Simulation summary

With DFT-LDA, we obtain for zinc orthotellurate (space group R3, no. 146) (remark: doubtful: it includes the strain energy of another functional's geometry) an energy of formation of -1.61 eV per atom. With DFT (PBEsol), we obtain for GaCd4Ni5 (space group P4/m, no. 83) (remark: doubtful: it includes the strain energy of another functional's geometry) an energy of formation of -0.06 eV per atom. With MACE-MPA-0 (machine-learned potential), we obtain for hexagonal gallium phosphide an energy of formation of -0.42 eV per atom. Measurements on GaP (cubic, F-43m) find a formation enthalpy of -102 kJ/mol. Calculations on Pb2HgTeO6 (space group Fm-3m, no. 225) with r2SCAN meta-GGA yield an energy of formation of -1.00 eV per atom. Calculations on V3CN2 (space group R32, no. 155) with r2SCAN meta-GGA (remark: doubtful: it includes the strain energy of another functional's geometry) yield an energy of formation of -0.97 eV per atom. With vdW-DF-cx, we obtain for Ta2CN (space group C2/m, no. 12) (remark: doubtful: it includes the strain energy of another functional's geometry) an energy of formation of -0.93 eV per atom. Calculations on Zn2CdMgO4 (space group P3m1, no. 156) (P3m1 configuration, 10% heteroatomic pairs) with DFT (PBE) yield an energy of formation of -1.60 eV per atom. Calculations on GaInSe2 (space group I222, no. 23) with SCAN (remark: doubtful: it includes the strain energy of another functional's geometry) yield an energy of formation of -0.46 eV per atom. Calculations on MoRe2O9 (space group Cmmm, no. 65) with DFT-LDA (remark: doubtful: it includes the strain energy of another functional's geometry) yield an energy of formation of -2.02 eV per atom. With r2SCAN meta-GGA, we obtain for Ni3PtRu4 (space group P4/mmm, no. 123) (remark: doubtful: it includes the strain energy of another functional's geometry) an energy of formation of 0.16 eV per atom. Calculations on Ga4AsP3 (space group P-43m, no. 215) with DFT-LDA yield an energy of formation of -0.37 eV per atom. With SevenNet-l3i5 (machine-learned potential), we obtain for YBaAs (space group I4/mmm, no. 139) an energy of formation of -0.67 eV per atom. Calculations on LuSBr (space group Pmmn, no. 59) with rev-vdW-DF2 yield an energy of formation of -2.21 eV per atom. With vdW-DF, we obtain for AlB3N4 (space group Imm2, no. 44) (remark: doubtful: it includes the strain energy of another functional's geometry) an energy of formation of -1.09 eV per atom. Calculations on Ba3SrTi2O8 (space group Amm2) with rSCAN (remark: doubtful: it includes the strain energy of another functional's geometry) yield an energy of formation of -3.24 eV per atom. With DFT (PBE), we obtain for MoFe2Al (space group I4/mmm) an energy of formation of -0.20 eV per atom. With r2SCAN meta-GGA, we obtain for nickel metaphosphate (space group P-1, no. 2) (remark: doubtful: it includes the strain energy of another functional's geometry) an energy of formation of -2.00 eV per atom. With DFT (PBEsol), we obtain for Ti3SiO4 (space group Imm2) an energy of formation of -2.18 eV per atom. Calculations on InScO3 (space group R32, no. 155) with DFT (PBE) yield an energy of formation of -2.50 eV per atom. Calculations on Li2AgIn (space group Fm-3m) with rVV10 yield an energy of formation of -0.27 eV per atom. Calculations on Hg4S3Te (space group I-42m, no. 121) (I-42m-ordered) with DFT (PBEsol) yield an energy of formation of -0.15 eV per atom. Calculations on Al2Ga3As2Sb3 (space group Imm2, no. 44) with PET-MAD-S 1.6 (machine-learned potential) yield an energy of formation of -0.32 eV per atom. Calculations on CoFe2Mn (space group C2/m, no. 12) with DFT (PBE) yield an energy of formation of 0.05 eV per atom. Calculations on Sr4IBr7 (space group Cm, no. 8) with r2SCAN meta-GGA yield an energy of formation of -2.46 eV per atom. With DFT-LDA, we obtain for Nb2Se3Te (space group P3m1) (remark: doubtful: it includes the strain energy of another functional's geometry) an energy of formation of -0.77 eV per atom. Calculations on Zn3MgSb2S (space group P4/mmm, no. 123) with PET-MAD-S 1.6 (machine-learned potential) yield an energy of formation of -0.06 eV per atom. With rSCAN, we obtain for Ga2PAs (space group Cm, no. 8) an energy of formation of -0.48 eV per atom. With DFT (PBE), we obtain for NaAgHgO2 (space group I4mm) (remark: doubtful: it includes the strain energy of another functional's geometry) an energy of formation of -0.53 eV per atom. Calculations on CaMgSi (space group P4/nmm) with DFT (PBEsol) yield an energy of formation of -0.43 eV per atom. With LAK, we obtain for CoIn2Li3O6 (space group C2/m, no. 12) (remark: doubtful: it includes the strain energy of another functional's geometry) an energy of formation of -1.96 eV per atom. Calculations on Hg2ZnTe3 (space group C2) with PET-OMat-S (machine-learned potential) yield an energy of formation of -0.19 eV per atom. Calculations on CuPt-ordered GaInSb2 with PET-OMat-S (machine-learned potential) yield an energy of formation of -0.11 eV per atom.